Calculations on HfCu (Pm-3m, no. 221) with PW91 yield a density of states within about 0.2 eV of the Fermi level of 1.429 states/eV per atom and a mean Fermi velocity of 2.637 10⁵ m/s.

Calculations on Ba2SnRuO6 (Fm-3m) with optB86b-vdW yield a density of states within about 0.2 eV of the Fermi level of 0.469 states/eV per atom, a spin polarisation near the Fermi level of -89.01 % and a largest spin moment on one atom of 1.421 μB.

Calculations on LiHgB2C2 (P-3m1) with DFT-PBE yield a density of states within about 0.2 eV of the Fermi level of 0.232 states/eV per atom.

Calculations on ordered TiSi0.5Ge0.5 (Immm, no. 71) with r²SCAN+rVV10 yield a density of states within about 0.2 eV of the Fermi level of 0.563 states/eV per atom and a mean Fermi velocity of 3.675 10⁵ m/s.

With DFT-PBE, we obtain for MoAg (P-6m2, no. 187) a density of states within about 0.2 eV of the Fermi level of 0.754 states/eV per atom and a mean Fermi velocity of 5.905 10⁵ m/s.

Calculations on Zr2FePd3 (R-3m, no. 166) with optB86b-vdW yield a density of states within about 0.2 eV of the Fermi level of 1.135 states/eV per atom, a spin polarisation near the Fermi level of -36.20 % and a largest spin moment on one atom of 2.465 μB.

With DFT-PBE, we obtain for TiCoPtAl (P4mm, no. 99) a density of states within about 0.2 eV of the Fermi level of 0.874 states/eV per atom and a mean Fermi velocity of 2.816 10⁵ m/s.

With DFT (LDA), we obtain for TaNbN (Cm, no. 8) a density of states within about 0.2 eV of the Fermi level of 0.368 states/eV per atom.